Simulation summary

Crystal  Space group  Case  Functional  Remark  Result
BaCu6As2  P4/mmm  r2SCAN structure  r2SCAN + spin-orbit coupling + Boltzmann transport with a constant relaxation time  the same calculation in r2SCAN missed its lab check on Hall coefficients for a constant mean free path  ordinary Hall effect (OHE) coefficient in a weak a-axis magnetic field at 295 K (negative for electrons) 5.14 ×10⁻¹⁰ m³/C; ordinary part of the weak-field Hall coefficient at 295 K for H//c (RH < 0 if electron-like) -4.88 ×10⁻¹⁰ m³/C; ordinary ⟨RH⟩ (295 K, B → 0, orientation average) 1.80 ×10⁻¹⁰ m³/C
NbRh  P2/m  r2SCAN structure, axes b < a < c  r2SCAN + spin-orbit coupling + Boltzmann transport with a constant mean free path  the same calculation in r2SCAN missed its lab check; the lattice has imaginary phonons at 295 K in one or more functionals  ordinary ⟨RH⟩ (295 K, B → 0, orientation average) 0.605 ×10⁻¹⁰ m³/C
cubic ZrAl3  -  r2SCAN structure  r2SCAN + spin-orbit coupling + Boltzmann transport with a constant relaxation time  the same calculation in r2SCAN missed its lab check on Hall coefficients for a constant mean free path  low-field Hall coefficient R0 at T = 295 K -2.15 ×10⁻¹⁰ m³/C
rock salt ZrC  #225  r2SCAN structure  r2SCAN + spin-orbit coupling + Boltzmann transport with a constant mean free path  the same calculation in r2SCAN missed its lab check; the mean Hall coefficient's sign depends on the scattering that is assumed  low-field Hall coefficient R0 at T = 295 K -7.96 ×10⁻¹⁰ m³/C
tetragonal Cr5B3  #140  r2SCAN structure  r2SCAN + Boltzmann transport with a constant mean free path  this method missed its lab check  ordinary Hall effect (OHE) coefficient in a weak a-axis magnetic field at 295 K (negative for electrons) -0.994 ×10⁻¹⁰ m³/C; ordinary part of the weak-field Hall coefficient at 295 K for H//c (RH < 0 if electron-like) -2.19 ×10⁻¹⁰ m³/C; ordinary ⟨RH⟩ (295 K, B → 0, orientation average) -1.39 ×10⁻¹⁰ m³/C
hexagonal Pb3NiLu5  #193  r2SCAN structure  r2SCAN + Boltzmann transport with a constant mean free path  this method missed its lab check  ordinary Hall effect (OHE) coefficient in a weak a-axis magnetic field at 295 K (negative for electrons) -6.08 ×10⁻¹⁰ m³/C; ordinary part of the weak-field Hall coefficient at 295 K for H//c (RH < 0 if electron-like) -0.678 ×10⁻¹⁰ m³/C; ordinary ⟨RH⟩ (295 K, B → 0, orientation average) -4.28 ×10⁻¹⁰ m³/C
tetragonal In3Zr  #139  r2SCAN structure  HSE06 + Boltzmann transport with a constant mean free path  the same calculation in r2SCAN missed its lab check; so anisotropic that a polycrystal's value can lie far from the mean  ordinary Hall effect (OHE) coefficient in a weak a-axis magnetic field at 295 K (negative for electrons) -1.36 ×10⁻¹⁰ m³/C; ordinary part of the weak-field Hall coefficient at 295 K for H//c (RH < 0 if electron-like) -1.17 ×10⁻¹⁰ m³/C; ordinary ⟨RH⟩ (295 K, B → 0, orientation average) -1.30 ×10⁻¹⁰ m³/C
orthorhombic AuLa  #62  r2SCAN structure, axes b < c < a  LAK + Boltzmann transport with a constant relaxation time  the same calculation in r2SCAN missed its lab check on Hall coefficients for a constant mean free path; a component's sign depends on the scattering that is assumed  ordinary Hall effect (OHE) coefficient in a weak a-axis magnetic field at 295 K (negative for electrons) 5.05 ×10⁻¹⁰ m³/C; ordinary RH (B ∥ b, B → 0, 295 K) -1.81 ×10⁻¹⁰ m³/C; ordinary part of the weak-field Hall coefficient at 295 K for H//c (RH < 0 if electron-like) -8.04 ×10⁻¹⁰ m³/C; ordinary ⟨RH⟩ (295 K, B → 0, orientation average) -1.60 ×10⁻¹⁰ m³/C